{"compound": "AlAgZr", "space_group": "P-6m2", "method": "BLYP", "V/N [A^3/atom]": 19.8}
{"compound": "Zn2Hg4S3Se3", "space_group": "P3m1", "method": "PBEsol", "remark": "without LO-TO splitting", "highest phonon wavenumber at q = 0 (without LO–TO splitting) [1/cm]": 313}